Relaxed structures from a DFT study of these cases:
- P on Si's site with added H near the interface of Si4O5N2 on Si(001)
- P on Si's site near the interface of Si4O5N2 on Si(001)

They can include metastable forms and reference structures, such as a clean host or a free molecule. Learned potentials proposed many of the starting structures, and made any amorphous part.

A periodic cell (H6N22O54PSi153, charge +1), relaxed in r2SCAN:
236
Lattice="11.5491 0 0 0 11.5491 0 -0.5436 -0.5228 28.8671" pbc="T T T"
O 10.912 7.29 0.167
O 3.305 11.328 0.328
O 0.395 11.354 0.305
Si 10.301 11.421 0.499
Si 2.196 3.554 0.648
Si 9.299 3.842 0.571
O 5.151 6.023 0.592
Si 4.948 11.251 0.619
Si 4.574 7.534 0.65
Si 5.196 3.279 0.82
Si 9.466 7.446 1
Si 2.272 7.586 1.005
Si 1.847 11.352 1.119
Si 9.563 1.789 1.824
O 5.545 8.067 1.85
Si 5.471 5.231 2.032
Si 1.791 5.525 2.013
Si 9.552 9.579 1.956
Si 5.486 1.455 2.135
Si 1.838 1.827 2.233
Si 9.377 5.516 2.229
Si 5.532 9.662 2.281
Si 1.817 9.419 2.371
Si 7.577 1.719 3.272
Si 11.361 1.856 3.423
Si 7.387 5.602 3.414
Si 11.404 5.556 3.422
Si 7.615 9.652 3.383
Si 3.646 5.558 3.498
Si 11.338 9.455 3.508
Si 3.698 1.723 3.629
Si 3.686 9.567 3.733
Si 7.49 3.654 4.74
Si 7.498 7.609 4.695
Si 7.576 -0.075 4.823
Si 11.35 7.497 4.803
Si 11.367 11.439 4.79
Si 3.696 3.688 4.911
Si 11.381 3.708 4.864
Si 3.695 7.512 4.863
Si 3.638 11.445 5.049
Si 9.404 7.53 6.13
Si 9.475 -0.108 6.191
Si 1.753 3.684 6.244
Si 5.63 3.674 6.223
Si 9.412 3.697 6.161
Si 1.732 7.533 6.173
Si 5.637 7.555 6.171
Si 5.645 11.421 6.228
Si 1.676 11.428 6.265
Si 9.414 5.628 7.532
Si 1.7 9.454 7.544
Si 9.44 9.475 7.501
Si 1.718 1.78 7.616
Si 5.625 1.766 7.595
Si 9.451 1.791 7.569
Si 1.73 5.644 7.58
Si 5.652 5.643 7.557
Si 5.621 9.463 7.557
Si 3.677 1.753 8.912
Si 7.535 1.758 8.943
Si 3.69 5.637 8.917
Si 7.537 5.622 8.949
Si 11.342 5.625 8.925
Si 3.648 9.488 8.884
Si 7.541 9.495 8.909
Si 11.346 9.492 8.902
Si 11.358 1.78 8.959
Si -0.181 -0.158 10.313
Si 3.656 -0.166 10.304
Si 7.524 -0.158 10.321
Si -0.182 3.695 10.296
Si 3.681 3.676 10.282
Si 7.521 3.678 10.277
Si -0.178 7.588 10.253
P 3.661 7.595 10.256
Si 7.53 7.58 10.262
Si 9.433 3.644 11.622
Si 1.761 3.653 11.639
Si 5.601 3.673 11.633
Si 1.75 7.563 11.647
Si 5.575 7.64 11.61
Si 9.46 7.608 11.638
Si 1.754 -0.162 11.69
Si 5.568 -0.157 11.666
Si 9.452 -0.152 11.687
Si 9.475 5.615 12.842
Si 5.515 5.679 12.851
Si 5.559 1.755 13.029
Si 1.77 5.583 12.959
Si 1.743 1.757 13.07
Si 9.439 1.763 13.061
Si 1.818 9.472 13.077
Si 5.596 9.526 13.109
Si 9.446 9.497 13.076
Si 7.507 5.796 14.037
Si -0.214 5.453 14.243
Si 3.688 5.676 14.327
Si -0.188 1.709 14.446
Si 7.478 1.731 14.388
Si 3.67 1.813 14.447
Si -0.151 9.413 14.394
Si 3.71 9.46 14.542
Si 7.551 9.621 14.512
Si 7.314 3.873 15.279
Si -0.128 7.367 15.534
Si 7.522 7.554 15.599
Si -0.179 -0.24 15.808
Si 3.732 -0.098 15.827
Si -0.265 3.62 15.831
Si 3.605 3.807 15.759
Si 3.728 7.476 15.888
Si 7.616 -0.012 16.058
Si 9.06 3.868 16.742
Si 5.618 4.45 16.807
Si 9.483 7.087 16.784
Si 1.676 6.883 16.942
Si 1.744 0.17 17.038
H 1.725 1.669 17.036
Si 5.776 6.802 16.96
Si 1.695 4.375 17.077
Si 5.578 -0.044 17.321
N 9.285 5.431 17.412
Si 9.681 -0.045 17.48
O 8.296 2.756 17.757
O 1.36 7.852 18.234
O 5.361 10.105 18.21
O 6.045 3.952 18.346
N 5.648 1.344 18.429
N 9.77 7.633 18.418
O 10.245 1.116 18.526
O 6.282 6.973 18.512
O 9.466 10.229 18.459
Si 6.903 2.594 18.605
O 1.975 3.703 18.552
Si 9.699 6.004 18.953
Si 1.844 -0.058 19.377
Si 9.382 8.934 19.43
O 11.133 5.441 19.458
N 3.561 -0.107 19.614
O 3.412 8.663 19.559
Si 4.426 9.934 19.557
Si 1.803 8.373 19.697
Si 4.539 1.319 19.798
Si 7.134 7.056 19.897
Si 10.865 1.32 20.037
N 1.044 1.482 19.954
Si 1.92 3.034 20.038
N 7.795 8.659 20.018
O 7.416 2.308 20.102
N 8.482 5.918 20.126
N 1.184 9.988 20.066
N 3.483 2.522 20.574
O 1.354 7.097 20.68
O 7.558 -0.308 20.804
Si 0.441 5.697 20.823
O 10.369 9.023 20.766
O 5.409 9.7 20.817
O 10.596 -0.01 20.905
O 10.146 2.503 20.889
H 6.135 6.825 20.94
O 1.321 4.29 20.975
Si 7.014 9.74 21.077
Si 7.054 1.18 21.236
Si -0.109 10.193 21.19
N 5.373 1.161 21.345
Si 9.011 5.643 21.736
N 10.746 5.869 22.031
H 2.908 0.52 22.091
Si 3.885 1.612 22.081
O 8.622 4.153 22.225
Si 9.257 2.672 22.263
O 8.004 1.647 22.455
O 8.095 6.696 22.557
O 7.317 9.271 22.61
O 0.531 10.378 22.678
Si 7.228 7.816 23.325
O 5.641 7.429 23.37
O 10.185 2.449 23.557
O 3.953 2.049 23.65
Si 10.958 6.163 23.722
H 1.226 4.699 23.753
O 10.8 7.748 24.075
Si 1.008 10.895 24.169
H 7.072 4.379 24.34
N 0.859 5.461 24.311
O 3.227 8.097 24.338
O 2.518 -0.066 24.37
O 9.643 5.535 24.459
O 0.06 0.562 24.637
Si 4.706 7.515 24.689
Si 3.584 1.041 24.918
Si 10.488 1.676 24.941
N 7.836 7.75 24.926
N 0.878 9.489 25.131
N 7.107 4.953 25.171
Si 8.383 6.085 25.321
Si 10.906 8.759 25.348
O 4.918 0.273 25.423
O 4.597 6.031 25.377
O 9.79 9.921 25.437
Si 2.196 8.505 25.545
O 9.207 0.93 25.597
N 5.379 8.623 25.824
O 10.996 2.796 25.978
Si 1.348 5.551 25.965
Si 7.061 8.835 26.038
N 7.274 10.557 26.027
O 3.031 1.952 26.136
Si 5.731 5.148 26.167
O 1.807 7.079 26.216
Si 8.901 11.025 26.241
O 2.475 4.471 26.398
Si 5.935 -0.076 26.654
O 10.879 7.919 26.726
O 2.958 9.379 26.662
N 5.097 3.675 26.796
N 8.869 6.154 26.948
Si 3.403 3.288 27.011
N 0.006 5.258 27.015
Si 4.455 9.105 27.173
O 6.495 1.301 27.304
Si -0.397 3.62 27.35
O 6.29 6.036 27.42
Si 10.458 6.513 27.427
O 7.455 8.385 27.558
O 9.225 11.029 27.837
Si 6.081 2.755 27.924
Si 7.624 6.797 27.946
N 5.1 10.544 27.882
O 0.72 2.827 28.2
O 4.384 7.897 28.23
O 9.893 3.596 28.332
O 7.43 3.449 28.487
H 1.205 7.313 28.521
N 3.19 2.985 28.73

A periodic cell (H6N22O54PSi153, charge +1), relaxed in HSE06:
236
Lattice="11.5491 0 0 0 11.5491 0 -0.5436 -0.5228 28.8671" pbc="T T T"
O 10.915 7.278 0.163
O 3.3 11.321 0.347
O 0.389 11.355 0.332
Si 10.298 11.42 0.521
Si 9.301 3.829 0.575
O 5.151 6.029 0.614
Si 4.941 11.247 0.626
Si 2.196 3.561 0.658
Si 4.574 7.538 0.675
Si 5.18 3.286 0.826
Si 9.473 7.442 0.995
Si 2.273 7.582 1.033
Si 1.843 11.351 1.137
Si 9.567 1.787 1.843
O 5.544 8.07 1.872
Si 5.466 5.233 2.047
Si 1.798 5.521 2.038
Si 9.556 9.573 1.967
Si 5.48 1.458 2.137
Si 1.844 1.83 2.243
Si 9.381 5.512 2.228
Si 5.531 9.664 2.295
Si 1.816 9.42 2.389
Si 7.574 1.718 3.277
Si 11.366 1.857 3.434
Si 7.391 5.598 3.42
Si 11.404 5.554 3.433
Si 7.617 9.65 3.391
Si 3.648 5.56 3.516
Si 11.338 9.453 3.523
Si 3.701 1.724 3.64
Si 3.687 9.57 3.746
Si 7.492 3.651 4.746
Si 7.501 7.607 4.7
Si 7.578 -0.075 4.828
Si 11.351 7.494 4.813
Si 11.37 11.44 4.799
Si 3.701 3.687 4.922
Si 11.383 3.708 4.875
Si 3.697 7.514 4.875
Si 3.64 11.448 5.059
Si 9.404 7.53 6.135
Si 9.476 -0.106 6.195
Si 5.635 3.675 6.231
Si 9.413 3.696 6.167
Si 1.734 7.533 6.181
Si 5.642 7.556 6.178
Si 5.649 11.421 6.234
Si 1.756 3.685 6.251
Si 1.677 11.429 6.273
Si 9.416 5.627 7.535
Si 1.703 9.455 7.548
Si 9.443 9.477 7.503
Si 1.72 1.781 7.62
Si 5.629 1.765 7.599
Si 9.454 1.791 7.573
Si 1.733 5.645 7.586
Si 5.656 5.644 7.561
Si 5.626 9.464 7.561
Si 3.68 1.753 8.914
Si 7.539 1.758 8.946
Si 3.694 5.64 8.921
Si 11.344 5.626 8.927
Si 3.651 9.488 8.886
Si 7.545 9.497 8.912
Si 11.348 9.495 8.903
Si 11.361 1.781 8.961
Si 7.54 5.623 8.952
Si -0.178 -0.157 10.314
Si 3.66 -0.165 10.305
Si 7.528 -0.157 10.323
Si -0.179 3.696 10.296
Si 3.685 3.677 10.281
Si 7.526 3.678 10.277
Si -0.176 7.59 10.251
P 3.663 7.596 10.256
Si 7.534 7.582 10.262
Si 9.437 3.645 11.62
Si 1.764 3.655 11.636
Si 5.606 3.672 11.629
Si 1.753 7.566 11.643
Si 5.576 7.643 11.605
Si 9.464 7.612 11.636
Si 1.756 -0.161 11.689
Si 5.572 -0.157 11.665
Si 9.456 -0.151 11.687
Si 9.481 5.617 12.836
Si 5.517 5.679 12.84
Si 5.563 1.756 13.025
Si 1.774 5.585 12.953
Si 1.746 1.76 13.066
Si 9.443 1.765 13.057
Si 1.82 9.473 13.075
Si 5.598 9.526 13.105
Si 9.448 9.499 13.075
Si 7.509 5.797 14.021
Si -0.209 5.457 14.236
Si 3.694 5.675 14.316
Si -0.185 1.714 14.44
Si 7.482 1.731 14.382
Si 3.673 1.814 14.439
Si -0.149 9.415 14.392
Si 3.712 9.459 14.536
Si 7.552 9.623 14.509
Si 7.319 3.877 15.267
Si -0.124 7.367 15.532
Si 7.527 7.548 15.584
Si 3.608 3.809 15.746
Si -0.179 -0.233 15.8
Si 3.73 -0.096 15.818
Si -0.263 3.627 15.821
Si 3.738 7.47 15.875
Si 7.614 -0.009 16.053
Si 9.06 3.871 16.734
Si 5.622 4.45 16.79
Si 9.482 7.079 16.774
Si 1.688 6.878 16.928
Si 1.744 0.188 17.024
H 1.726 1.687 17
Si 5.786 6.799 16.951
Si 1.699 4.375 17.063
Si 5.571 -0.036 17.315
N 9.289 5.429 17.412
Si 9.681 -0.041 17.473
O 8.288 2.754 17.735
O 1.388 7.842 18.224
O 5.355 10.118 18.204
O 6.042 3.948 18.326
N 5.639 1.351 18.416
N 9.756 7.637 18.403
O 9.464 10.228 18.438
O 10.241 1.113 18.525
O 1.974 3.707 18.54
O 6.297 6.977 18.499
Si 6.899 2.593 18.588
Si 9.696 6.014 18.951
Si 1.845 -0.048 19.363
Si 9.382 8.941 19.416
O 11.128 5.46 19.46
N 3.56 -0.096 19.603
O 3.419 8.674 19.559
Si 4.426 9.948 19.552
Si 1.814 8.376 19.686
Si 4.535 1.329 19.787
N 1.043 1.489 19.939
Si 7.14 7.069 19.888
Si 10.868 1.317 20.033
Si 1.918 3.043 20.025
N 7.798 8.672 20.014
N 1.193 9.992 20.046
O 7.415 2.302 20.08
N 8.484 5.933 20.127
N 3.476 2.526 20.565
O 1.359 7.106 20.672
O 10.38 9.028 20.74
O 7.555 -0.303 20.821
Si 0.442 5.712 20.817
O 5.411 9.714 20.807
O 10.614 -0.015 20.897
O 10.148 2.485 20.899
H 6.134 6.843 20.928
O 1.319 4.301 20.958
Si 7.012 9.745 21.076
Si 7.048 1.189 21.224
Si -0.095 10.19 21.175
N 5.368 1.175 21.327
Si 9.015 5.653 21.735
N 10.749 5.887 22.03
H 2.911 0.516 22.079
Si 3.882 1.614 22.069
O 8.642 4.158 22.212
Si 9.254 2.67 22.265
O 7.985 1.668 22.445
O 8.083 6.692 22.557
O 7.305 9.262 22.604
O 0.544 10.365 22.664
Si 7.216 7.812 23.322
O 5.631 7.429 23.374
O 3.957 2.04 23.64
O 10.16 2.435 23.571
H 1.243 4.729 23.735
Si 10.954 6.17 23.723
O 10.793 7.749 24.089
Si 1.007 10.886 24.158
N 0.848 5.459 24.312
O 3.227 8.084 24.349
O 2.508 -0.056 24.361
H 7.075 4.373 24.351
O 9.634 5.543 24.447
O 0.043 0.541 24.616
Si 4.706 7.509 24.699
Si 3.583 1.04 24.91
Si 10.483 1.657 24.946
N 7.821 7.749 24.923
N 0.881 9.482 25.125
N 7.11 4.952 25.176
Si 8.379 6.091 25.315
O 4.907 0.26 25.423
O 4.609 6.027 25.384
Si 10.91 8.755 25.361
Si 2.194 8.492 25.55
O 9.787 9.905 25.475
O 9.211 0.912 25.617
N 5.372 8.617 25.836
O 11.007 2.766 25.986
Si 1.34 5.541 25.963
Si 7.053 8.832 26.043
N 7.268 10.553 26.043
O 3.044 1.957 26.128
Si 5.739 5.146 26.175
O 1.803 7.066 26.217
Si 8.896 11.014 26.267
O 2.471 4.465 26.392
Si 5.92 -0.085 26.658
O 10.899 7.908 26.733
O 2.951 9.358 26.671
N 5.098 3.678 26.806
N 8.874 6.164 26.938
Si 3.403 3.291 27.01
N -0.003 5.243 27.008
Si 4.447 9.096 27.185
O 6.466 1.295 27.309
Si -0.405 3.606 27.351
O 6.302 6.026 27.43
Si 10.462 6.506 27.425
O 7.452 8.379 27.557
Si 6.068 2.749 27.934
Si 7.632 6.796 27.941
N 5.087 10.538 27.889
O 9.215 11.023 27.864
O 0.703 2.836 28.227
O 9.871 3.579 28.314
O 4.379 7.902 28.256
O 7.418 3.418 28.517
H 1.211 7.29 28.544
N 3.182 2.992 28.728

A periodic cell (H6N22O54PSi153, net moment 1 μB), relaxed in HSE06:
236
Lattice="11.5491 0 0 0 11.5491 0 -0.5436 -0.5228 28.8671" pbc="T T T"
O 10.917 7.276 0.161
O 0.397 11.347 0.318
O 3.302 11.314 0.338
Si 10.306 11.414 0.523
Si 9.304 3.822 0.576
O 5.152 6.025 0.61
Si 4.942 11.245 0.631
Si 2.2 3.558 0.663
Si 4.575 7.533 0.673
Si 5.183 3.283 0.831
Si 9.477 7.439 1.001
Si 2.276 7.577 1.037
Si 1.847 11.345 1.133
Si 9.571 1.777 1.84
O 5.557 8.071 1.854
Si 5.47 5.23 2.047
Si 1.8 5.516 2.041
Si 9.56 9.57 1.971
Si 5.483 1.453 2.136
Si 1.847 1.823 2.24
Si 9.384 5.505 2.227
Si 5.536 9.66 2.295
Si 1.819 9.417 2.39
Si 7.581 1.711 3.27
Si 11.369 1.85 3.431
Si 11.405 5.549 3.432
Si 7.394 5.591 3.419
Si 7.621 9.644 3.392
Si 3.652 5.555 3.517
Si 11.341 9.447 3.526
Si 3.704 1.72 3.638
Si 3.691 9.562 3.745
Si 7.493 3.64 4.742
Si 7.505 7.6 4.702
Si 7.581 -0.079 4.827
Si 11.353 7.488 4.817
Si 11.373 11.434 4.801
Si 3.703 3.682 4.925
Si 11.384 3.701 4.872
Si 3.699 7.509 4.878
Si 3.645 11.442 5.058
Si 9.407 7.525 6.139
Si 9.478 -0.11 6.197
Si 5.642 3.669 6.229
Si 9.414 3.692 6.164
Si 1.735 7.529 6.185
Si 5.646 7.549 6.179
Si 5.652 11.415 6.237
Si 1.756 3.682 6.252
Si 1.682 11.422 6.273
Si 9.421 5.622 7.534
Si 9.443 9.473 7.504
Si 1.722 1.777 7.619
Si 5.626 1.762 7.6
Si 9.453 1.789 7.572
Si 1.737 5.638 7.584
Si 5.657 5.632 7.553
Si 1.706 9.449 7.55
Si 5.625 9.457 7.562
Si 3.678 1.75 8.917
Si 7.538 1.756 8.944
Si 3.704 5.635 8.91
Si 7.54 5.623 8.947
Si 11.348 5.626 8.926
Si 3.652 9.479 8.893
Si 7.545 9.496 8.912
Si 11.35 9.492 8.905
Si 11.36 1.778 8.96
Si -0.181 -0.157 10.317
Si 3.658 -0.171 10.309
Si 7.525 -0.159 10.324
Si -0.176 3.695 10.296
Si 3.684 3.677 10.279
Si 7.523 3.679 10.274
Si -0.175 7.589 10.255
P 3.657 7.588 10.264
Si 7.528 7.582 10.263
Si 9.436 3.645 11.616
Si 1.766 3.659 11.637
Si 5.603 3.675 11.628
Si 1.75 7.581 11.648
Si 5.569 7.647 11.601
Si 9.463 7.613 11.633
Si 1.753 -0.158 11.691
Si 5.57 -0.157 11.665
Si 9.453 -0.15 11.688
Si 9.479 5.619 12.832
Si 5.515 5.682 12.836
Si 1.771 5.595 12.949
Si 5.561 1.758 13.022
Si 1.744 1.764 13.066
Si 9.44 1.767 13.057
Si 1.811 9.479 13.076
Si 5.593 9.527 13.103
Si 9.443 9.5 13.076
Si 7.507 5.8 14.021
Si -0.21 5.463 14.235
Si 3.692 5.68 14.315
Si -0.188 1.721 14.441
Si 7.479 1.735 14.383
Si 3.672 1.819 14.439
Si -0.154 9.423 14.395
Si 3.705 9.463 14.535
Si 7.546 9.625 14.512
Si 7.316 3.881 15.269
Si -0.128 7.373 15.531
Si 7.522 7.549 15.584
Si 3.607 3.814 15.745
Si -0.189 -0.226 15.803
Si 3.727 -0.092 15.817
Si -0.265 3.634 15.821
Si 3.735 7.476 15.874
Si 7.612 -0.009 16.051
Si 9.059 3.877 16.732
Si 5.619 4.455 16.791
Si 9.479 7.085 16.77
Si 5.782 6.801 16.949
Si 1.685 6.881 16.923
Si 1.738 0.195 17.02
H 1.717 1.694 17.016
Si 1.698 4.381 17.059
Si 5.57 -0.033 17.31
N 9.286 5.435 17.414
Si 9.676 -0.031 17.472
O 8.289 2.763 17.743
O 1.386 7.843 18.227
O 5.356 10.124 18.21
O 6.038 3.952 18.331
N 5.639 1.354 18.419
N 9.754 7.642 18.405
O 9.465 10.239 18.447
O 10.234 1.118 18.536
O 1.972 3.716 18.542
O 6.292 6.982 18.502
Si 6.897 2.599 18.587
Si 9.694 6.02 18.948
Si 1.842 -0.044 19.356
Si 9.381 8.947 19.414
O 11.125 5.464 19.463
N 3.557 -0.092 19.608
O 3.418 8.678 19.565
Si 4.425 9.953 19.553
Si 1.812 8.38 19.683
Si 4.534 1.333 19.785
N 1.042 1.495 19.942
Si 7.139 7.074 19.885
Si 10.867 1.321 20.036
Si 1.916 3.048 20.023
N 7.798 8.677 20.016
N 1.191 9.996 20.044
O 7.412 2.307 20.083
N 8.484 5.938 20.128
N 3.475 2.53 20.566
O 1.358 7.111 20.675
O 10.378 9.033 20.743
O 7.554 -0.3 20.827
Si 0.442 5.716 20.816
O 5.409 9.718 20.811
O 10.616 -0.008 20.907
O 10.149 2.489 20.907
H 6.139 6.849 20.931
O 1.319 4.307 20.962
Si 7.01 9.747 21.076
Si 7.044 1.193 21.224
Si -0.095 10.193 21.173
N 5.365 1.178 21.328
Si 9.015 5.656 21.733
N 10.749 5.888 22.031
H 2.906 0.52 22.079
Si 3.878 1.615 22.066
O 8.641 4.162 22.216
Si 9.251 2.673 22.267
O 7.98 1.673 22.447
O 8.086 6.693 22.56
O 7.303 9.263 22.605
O 0.546 10.363 22.663
Si 7.217 7.813 23.322
O 5.631 7.427 23.374
O 3.956 2.04 23.638
O 10.153 2.436 23.576
H 1.252 4.742 23.729
Si 10.953 6.171 23.723
O 10.792 7.75 24.086
Si 1.007 10.885 24.156
H 7.077 4.374 24.35
N 0.849 5.462 24.311
O 3.227 8.079 24.346
O 2.506 -0.054 24.361
O 9.636 5.543 24.45
O 0.041 0.54 24.612
Si 4.707 7.507 24.7
Si 3.584 1.04 24.91
Si 10.482 1.655 24.948
N 7.821 7.75 24.924
N 0.882 9.481 25.123
N 7.111 4.953 25.175
Si 8.38 6.092 25.317
O 4.906 0.258 25.422
O 4.611 6.025 25.384
Si 10.91 8.754 25.36
Si 2.195 8.491 25.548
O 9.787 9.904 25.472
O 9.213 0.909 25.62
N 5.372 8.616 25.834
O 11.013 2.763 25.985
Si 1.342 5.54 25.965
Si 7.052 8.83 26.044
N 7.268 10.551 26.041
O 3.045 1.959 26.125
Si 5.741 5.144 26.177
O 1.806 7.066 26.216
Si 8.897 11.011 26.271
O 2.475 4.466 26.389
Si 5.918 -0.087 26.659
O 10.901 7.904 26.728
O 2.953 9.362 26.664
N 5.1 3.676 26.805
N 8.875 6.165 26.938
Si 3.405 3.29 27.014
N -0.002 5.241 27.005
Si 4.446 9.094 27.186
O 6.464 1.294 27.305
Si -0.401 3.603 27.352
O 6.305 6.027 27.428
Si 10.463 6.504 27.425
O 7.452 8.377 27.556
Si 6.069 2.746 27.939
Si 7.635 6.796 27.947
N 5.088 10.534 27.888
O 9.218 11.014 27.863
O 0.712 2.838 28.223
O 4.37 7.891 28.243
O 9.873 3.573 28.309
O 7.424 3.413 28.508
H 1.215 7.286 28.548
N 3.186 2.99 28.727

A periodic cell (H7N22O54PSi153), relaxed in r2SCAN:
237
Lattice="11.5491 0 0 0 11.5491 0 -0.5436 -0.5228 28.8671" pbc="T T T"
O 10.914 7.291 0.163
O 0.4 11.344 0.298
O 3.307 11.317 0.324
Si 10.306 11.413 0.501
Si 9.301 3.836 0.569
O 5.151 6.019 0.59
Si 4.95 11.248 0.626
Si 2.198 3.553 0.655
Si 4.574 7.531 0.651
Si 5.197 3.278 0.826
Si 9.47 7.444 1.005
Si 2.275 7.582 1.013
Si 1.849 11.345 1.12
Si 9.566 1.78 1.814
O 5.558 8.067 1.836
Si 5.473 5.231 2.035
Si 1.795 5.52 2.021
Si 9.556 9.575 1.964
Si 5.487 1.452 2.136
Si 1.841 1.82 2.232
Si 9.381 5.51 2.225
Si 5.537 9.658 2.285
Si 1.821 9.416 2.378
Si 7.585 1.713 3.265
Si 11.359 1.849 3.416
Si 11.404 5.549 3.424
Si 7.392 5.595 3.413
Si 7.618 9.644 3.391
Si 3.651 5.553 3.505
Si 11.343 9.446 3.516
Si 3.699 1.72 3.632
Si 3.691 9.558 3.738
Si 7.493 3.643 4.733
Si 7.499 7.598 4.702
Si 7.582 -0.075 4.822
Si 11.359 7.487 4.811
Si 11.37 11.435 4.791
Si 3.699 3.681 4.918
Si 11.385 3.696 4.859
Si 3.7 7.506 4.873
Si 3.643 11.44 5.05
Si 9.409 7.521 6.132
Si 9.479 -0.113 6.193
Si 1.748 3.688 6.242
Si 5.643 3.678 6.219
Si 9.415 3.691 6.152
Si 1.737 7.507 6.187
Si 5.644 7.529 6.181
Si 5.654 11.422 6.228
Si 1.678 11.425 6.266
Si 9.42 5.616 7.53
Si 1.707 9.445 7.535
Si 5.631 9.456 7.54
Si 9.447 9.469 7.506
Si 1.726 1.783 7.611
Si 5.622 1.771 7.592
Si 9.454 1.789 7.566
Si 1.783 5.623 7.605
Si 5.612 5.622 7.575
Si 3.661 9.556 8.849
Si 3.678 1.79 8.92
Si 7.535 1.76 8.938
Si 7.528 5.615 8.928
Si 11.361 5.616 8.905
Si 7.543 9.492 8.909
Si 11.357 9.486 8.906
Si 11.363 1.779 8.953
Si 3.701 5.762 8.995
Si 3.682 3.731 10.23
Si -0.183 7.57 10.248
Si -0.178 -0.156 10.312
Si 7.524 -0.155 10.319
Si 3.658 -0.125 10.282
Si -0.176 3.695 10.292
Si 7.52 3.681 10.273
Si 7.541 7.567 10.254
P 3.658 7.965 10.526
H 3.614 9.211 11.411
Si 1.78 3.649 11.618
Si 9.435 3.645 11.614
Si 5.585 3.671 11.611
Si 9.461 7.609 11.633
Si 1.757 -0.164 11.683
Si 5.566 -0.159 11.659
Si 9.454 -0.153 11.683
Si 1.687 7.557 11.698
Si 5.639 7.648 11.651
Si 9.473 5.615 12.84
Si 5.519 5.668 12.841
Si 5.562 1.758 13.015
Si 1.756 5.562 12.959
Si 1.742 1.76 13.056
Si 9.44 1.765 13.056
Si 1.791 9.479 13.091
Si 5.623 9.536 13.126
Si 9.446 9.5 13.08
Si 7.505 5.791 14.036
Si -0.22 5.45 14.248
Si 3.686 5.676 14.315
Si -0.186 1.716 14.44
Si 7.477 1.733 14.383
Si 3.671 1.812 14.435
Si -0.161 9.433 14.413
Si 3.709 9.462 14.531
Si 7.559 9.638 14.528
Si 7.32 3.871 15.283
Si -0.131 7.372 15.532
Si 7.524 7.557 15.594
Si -0.193 -0.224 15.819
Si 3.731 -0.097 15.822
Si -0.268 3.62 15.834
Si 3.607 3.807 15.75
Si 3.728 7.48 15.879
Si 7.62 -0.002 16.066
Si 9.061 3.866 16.747
Si 5.618 4.45 16.803
Si 9.481 7.086 16.778
Si 1.678 6.883 16.933
Si 1.743 0.18 17.032
H 1.728 1.678 17.047
Si 5.776 6.803 16.952
Si 1.698 4.375 17.069
Si 5.576 -0.038 17.317
N 9.282 5.431 17.416
Si 9.675 -0.03 17.487
O 8.296 2.763 17.773
O 1.364 7.848 18.234
O 5.361 10.114 18.216
O 6.039 3.958 18.35
N 5.646 1.348 18.435
N 9.767 7.637 18.417
O 10.234 1.126 18.544
O 6.278 6.977 18.511
O 9.469 10.239 18.468
Si 6.899 2.602 18.609
O 1.977 3.711 18.554
Si 9.697 6.009 18.951
Si 1.841 -0.053 19.368
Si 9.381 8.939 19.426
O 11.129 5.445 19.461
N 3.557 -0.102 19.621
O 3.41 8.668 19.566
Si 4.424 9.94 19.558
Si 1.802 8.376 19.693
Si 4.537 1.322 19.799
Si 7.132 7.061 19.891
Si 10.864 1.326 20.046
N 1.042 1.488 19.959
Si 1.919 3.039 20.035
N 7.793 8.664 20.018
O 7.407 2.317 20.11
N 8.48 5.923 20.127
N 1.18 9.991 20.06
N 3.481 2.527 20.577
O 1.352 7.102 20.683
O 7.556 -0.303 20.81
Si 0.44 5.702 20.821
O 10.366 9.027 20.768
O 5.407 9.704 20.82
O 10.599 -0.004 20.919
O 10.146 2.507 20.901
H 6.137 6.832 20.939
O 1.321 4.295 20.977
Si 7.012 9.743 21.076
Si 7.048 1.185 21.239
Si -0.108 10.195 21.188
N 5.367 1.161 21.35
Si 9.009 5.646 21.735
N 10.744 5.869 22.032
H 2.899 0.525 22.094
Si 3.879 1.615 22.081
O 8.617 4.158 22.23
Si 9.251 2.676 22.269
O 7.997 1.652 22.46
O 8.095 6.698 22.561
O 7.315 9.273 22.61
O 0.537 10.371 22.676
Si 7.228 7.819 23.324
O 5.64 7.43 23.37
O 10.175 2.453 23.565
O 3.949 2.05 23.652
H 1.239 4.714 23.744
Si 10.957 6.163 23.721
O 10.8 7.749 24.071
Si 1.008 10.893 24.166
H 7.072 4.383 24.337
N 0.858 5.462 24.31
O 3.226 8.094 24.338
O 2.517 -0.066 24.371
O 9.644 5.537 24.461
O 0.056 0.56 24.627
Si 4.706 7.514 24.691
Si 3.583 1.041 24.919
Si 10.488 1.674 24.943
N 7.835 7.751 24.926
N 0.878 9.488 25.13
N 7.107 4.954 25.17
Si 8.382 6.087 25.322
Si 10.905 8.758 25.345
O 4.916 0.272 25.423
O 4.598 6.029 25.375
O 9.789 9.92 25.43
Si 2.196 8.505 25.545
O 9.21 0.928 25.603
N 5.377 8.622 25.824
O 11.006 2.791 25.978
Si 1.348 5.55 25.966
Si 7.059 8.834 26.04
N 7.273 10.556 26.025
O 3.03 1.952 26.137
Si 5.731 5.146 26.169
O 1.808 7.078 26.215
Si 8.901 11.021 26.243
O 2.476 4.47 26.395
Si 5.933 -0.079 26.656
O 10.879 7.916 26.721
O 2.958 9.382 26.657
N 5.097 3.673 26.795
N 8.868 6.156 26.947
Si 3.402 3.288 27.016
N 0.005 5.258 27.011
Si 4.453 9.103 27.175
O 6.492 1.3 27.302
Si -0.393 3.617 27.351
O 6.292 6.036 27.418
Si 10.458 6.512 27.427
O 7.453 8.383 27.557
O 9.229 11.013 27.835
Si 6.08 2.753 27.929
N 5.101 10.54 27.883
Si 7.625 6.796 27.952
O 0.725 2.83 28.2
O 4.374 7.888 28.221
O 9.89 3.592 28.322
O 7.433 3.446 28.48
H 1.211 7.306 28.526
N 3.192 2.984 28.731
